Calculated properties

Ti2GaC MAX phase (space group P63/mmc) by r2SCAN, from the Fermi surface => average Drude plasma frequency 3.88 eV
Tc2N (space group P6_3/mmc, no. 194) by r2SCAN, from the Fermi surface => average Drude plasma frequency 5.37 eV